DFT results

At the r²SCAN level, the N_O defect in a-Ga-Zn-O (Ga/Zn = 1/2) (charge +1, as N bonded to an O, with O bonded to Zn at 1.98 Å, Zn at 2.02 Å, Zn at 2.18 Å, and N bonded to Ga at 1.86 Å, Zn at 1.96 Å, Zn at 1.96 Å) (remark: a learned potential made the glass) shows a O-N bond length of 1.562 Å, a highest harmonic wavenumber of the defect's atoms, with the host held of 800 cm-1, a Bader charge of that O of -0.91 e and a Bader charge of that N of -0.95 e.